Calculations on a (100)-oriented surface of monoclinic ordered Hf0.5Ti0.5O2 (P21) (9.9 Å film) with DFT (PBE) yield a surface energy of 1.22 J/m². With DFT (PBE), we obtain for a (001)-oriented surface of orthorhombic AuCuSn2 (Pnnm) (4.4 Å film) a surface energy of 0.64 J/m². Calculations on a (110)-oriented surface of orthorhombic ordered NiGe0.5Si0.5 (Pmm2) (6.9 Å film) with DFT (PBEsol) (remark: doubtful: it includes the strain energy of another functional's geometry) yield a surface energy of 1.19 J/m². Calculations on a (001)-oriented surface of monoclinic Ni3Al4 (C2/m) (6.2 Å film) with DFT (PBEsol) yield a surface energy of 2.35 J/m². With DFT (PBEsol), we obtain for a (010)-oriented surface of orthorhombic ordered Hf0.5Ti0.5N (Pmmn) (6.6 Å film) a surface energy of 1.55 J/m². With PW91, we obtain for the (0001) surface of alpha-Ti (P63/mmc) (18.6 Å film) (remark: doubtful: it includes the strain energy of another functional's geometry) a surface energy of 1.94 J/m². Experimentally, Ti (P63/mmc) has a mean surface energy of 1.7 J/m². With CHGNet 0.3.0 (machine-learned potential), we obtain for a (100)-oriented surface of D022 VPd3 (I4/mmm) (7.6 Å film) a surface energy of 1.02 J/m². With PET-MAD-S 1.6 (machine-learned potential), we obtain for a (110)-oriented surface of fcc Ac (5.9 Å film) a surface energy of 0.68 J/m². Calculations on the (100) surface of PdCu5 (C2/m) (12.7 Å film) with PET-MAD-S 1.6 (machine-learned potential) yield a surface energy of 1.66 J/m². Calculations on the (11-20) surface of TiNb3C2N2 (P-6m2) (4.6 Å film) with DFT (r2SCAN) yield a surface energy of 3.01 J/m². With PET-OMAD-S (machine-learned potential), we obtain for a (11-20)-oriented surface of trigonal MgHg2STe2 (P3m1) (6.7 Å film) a surface energy of 0.21 J/m². With SevenNet-0 (machine-learned potential), we obtain for a (110)-oriented surface of orthorhombic MnCoNi2 (Pmmm) (5.9 Å film) (remark: not the ground state) a surface energy of 1.42 J/m².